Al<sub>2</sub>Cu<sub>2</sub>SeS<sub>3</sub> [Pm, monoclinic]
functional: optPBE-vdW
electron effective mass m*: 0.60 m_0

Ni<sub>2</sub>CoFe [P4/mmm, tetragonal], -1% equibiaxial strain in (001)
functional: PBEsol+DMFT
largest local d moment surviving at long times in the paramagnet: 2.346 Bohr magnetons
largest unscreened (instantaneous) d-shell local moment: 2.642 Bohr magnetons

Si<sub>5</sub>C [P3m1, trigonal], +1.6% equibiaxial strain in (0001)
functional: LDA
volume: 16.7 A^3/atom

YTe2 [P4/nmm]
functional: rev-vdW-DF2
remark: doubtful
DOS within ~0.4 eV of E<sub>F</sub>: 0.186 states/eV per atom